{"compound": "gaseous SiF(OH)⁻", "system": "doublet, anion of: fluoro(hydroxo)silicon", "method": "ωB97X-D3(BJ)", "remark": "more diffuse functions might bind the anion more; the ion is at best metastable", "Si-F distance [Å]": 1.703, "Si-O distance [Å]": 1.730, "F-Si-O angle [degrees]": 97}